Calculated properties

NaSi3BO8 in P-1; B3LYP; elastic constant C33 114 GPa; elastic constant C44 60.9 GPa; elastic constant C66 38.5 GPa